Simulation summary

Cu adatom on Al/Cu-terminated D513 Cu2Al3(11-20), ideal bulk termination by r2SCAN meta-GGA (remark: not checked against measurements; this ideal face wouldn't be stable in equilibrium) => ΔE_f^eff vs. stoichiometric bulk at 300 °C 0.09 eV
Al vacancy on the Al/Zr-terminated (001) surface of CrB-type ZrAl, ideal bulk termination by RPBE (remark: not checked against measurements; this ideal face wouldn't be stable in equilibrium) => ΔE_f^eff vs. stoichiometric bulk at 300 °C 0.58 eV
Ni adatom on Ni/Si-terminated fluorite NiSi2(331), bulk-terminated, minimum-surface-energy termination by DFT (PBEsol) (remark: not checked against measurements; which defect holds an off-stoichiometry is unsure; this ideal face wouldn't be stable in equilibrium) => ΔE_f^eff vs. stoichiometric bulk at 300 °C 0.95 eV
the Mo adatom on Al-terminated C2/m Al8Mo3(100), ideal cut, lowest-energy termination, cell with β = 101° by RPBE (remark: not checked against measurements; its lowest form is Mo on Al's site plus Al adatom; uses lower magnetic states in which it wasn't relaxed) => ΔE_f^eff vs. stoichiometric bulk at 300 °C 1.01 eV
Al vacancy on Ca-terminated I4/mmm Al4Ca(001), bulk-terminated, minimum-surface-energy termination by RPBE (remark: not checked against measurements; uses lower magnetic states in which it wasn't relaxed; this ideal face wouldn't be stable in equilibrium) => ΔE_f^eff vs. stoichiometric bulk at 300 °C 1.01 eV
osmium monosilicide (Pm-3m), Os self-interstitial (Os(i)) by r2SCAN meta-GGA (remark: not checked against measurements; uses lower magnetic states in which it wasn't relaxed) => effective E_f of the defect in stoichiometric material at 300 °C 8.95 eV
palladium monosilicide (Pnma), Pd self-interstitial (Pd(i)) by DFT (PBEsol) (remark: not checked against measurements) => effective E_f of the defect in stoichiometric material at 300 °C 2.03 eV
Y surface vacancy on CrB-structured YSi(001) with mixed Si–Y termination, ideal bulk termination by RPBE (remark: not checked against measurements; this ideal face wouldn't be stable in equilibrium) => ΔE_f^eff vs. stoichiometric bulk at 300 °C 0.93 eV
titanium disilicide (Fddd), V_Ti–V_Si complex, lattice parameters ordered a < b < c by DFT (PBEsol) (remark: the same calculation in r2SCAN missed its lab check on diffusion in compounds) => effective E_f of the defect in stoichiometric material at 300 °C 4.73 eV
V_Pd on the Pd-terminated (10-11) surface of Fe2P-type Pd2Si, bulk-terminated, minimum-surface-energy termination by DFT (PBEsol) (remark: not checked against measurements; the crystal distorts easily, so it may depend on the cell) => ΔE_f^eff vs. stoichiometric bulk at 300 °C 0.33 eV
HfAl (Cmcm), Hf vacancy by DFT (PBEsol) (remark: the same calculation in r2SCAN missed its lab check on diffusion in compounds) => effective E_f of the defect in stoichiometric material at 300 °C 2.87 eV
Zr-site vacancy at the Al/Zr-terminated (100) facet of Al3Zr (L1_2), bulk-terminated, minimum-surface-energy termination by r2SCAN meta-GGA (remark: not checked against measurements; may include the magnetism of the slab's underside; uses lower magnetic states in which it wasn't relaxed) => ΔE_f^eff vs. stoichiometric bulk at 300 °C 0.63 eV
Li adatom on Li-terminated L12 Al3Li(100), most stable rearrangement of the surface atoms found with 1×1 periodicity by RPBE (remark: not checked against measurements; this form of the face wouldn't be stable in equilibrium) => ΔE_f^eff vs. stoichiometric bulk at 300 °C 0.25 eV
the Rh adatom on Si-terminated MnP-type RhSi(001), ideal cut, lowest-energy termination by DFT (PBEsol) (remark: not checked against measurements; its lowest form is Si vacancy plus Si adatom plus Rh adatom; may depend on the cell's size; may not be converged with the cell's size; this ideal face wouldn't be stable in equilibrium) => ΔE_f^eff vs. stoichiometric bulk at 300 °C 0.28 eV
Al vacancy on Al-terminated A15 Mo3Al(210), bulk-terminated, minimum-surface-energy termination by RPBE (remark: not checked against measurements; this ideal face wouldn't be stable in equilibrium) => ΔE_f^eff vs. stoichiometric bulk at 300 °C 1.06 eV
iridium monosilicide (Pnma), V_Ir–V_Si complex by r2SCAN meta-GGA (remark: this method missed its lab check on diffusion in compounds; the perfect crystal would probably distort at 0 K; the crystal distorts easily, so it may depend on the cell; may not be converged with the cell's size) => effective E_f of the defect in stoichiometric material at 300 °C 3.23 eV
Nb vacancy on Al/Nb-terminated D022 Al3Nb(112), ideal bulk termination by DFT (PBEsol) (remark: not checked against measurements; uses lower magnetic states in which it wasn't relaxed) => ΔE_f^eff vs. stoichiometric bulk at 300 °C 0.32 eV
Al vacancy on Al/Y-terminated D019 Al3Y(10-10), bulk-terminated, minimum-surface-energy termination by DFT (PBEsol) (remark: not checked against measurements) => ΔE_f^eff vs. stoichiometric bulk at 300 °C 1.10 eV
Ni3Si (Pm-3m), interstitial Ni by DFT (PBEsol) (remark: not checked against measurements) => effective E_f of the defect in stoichiometric material at 300 °C 3.58 eV
Hf vacancy on the Hf/Si-terminated (101) surface of CuAl2-type Hf2Si, bulk-terminated, minimum-surface-energy termination by RPBE (remark: not checked against measurements; this ideal face wouldn't be stable in equilibrium) => ΔE_f^eff vs. stoichiometric bulk at 300 °C 0.52 eV
Al3Pd2 (P-3m1), Pd self-interstitial (Pd(i)) by DFT (PBEsol) (remark: not checked against measurements) => effective E_f of the defect in stoichiometric material at 300 °C 0.48 eV
vacancy left by removing one Si atom from the Si-terminated (130) surface of C49 ZrSi2, bulk-terminated, minimum-surface-energy termination by r2SCAN meta-GGA (remark: not checked against measurements; this ideal face wouldn't be stable in equilibrium) => ΔE_f^eff vs. stoichiometric bulk at 300 °C -0.14 eV
AlCu3 (Pmmn), Cu–vacancy pair on the Al sublattice, in the setting with a < b by RPBE (remark: the same calculation in r2SCAN missed its lab check on diffusion in compounds; its lowest form is Cu vacancy plus 2 × Cu on Al's site) => effective E_f of the defect in stoichiometric material at 300 °C 1.47 eV
single Cu vacancy on CuAl(20-1) (C2/m phase, Al/Cu termination), reconstructed within the 1×1 surface cell to the lowest energy found, bulk cell angle β = 125° by DFT (PBEsol) (remark: not checked against measurements; this form of the face wouldn't be stable in equilibrium) => ΔE_f^eff vs. stoichiometric bulk at 300 °C -0.02 eV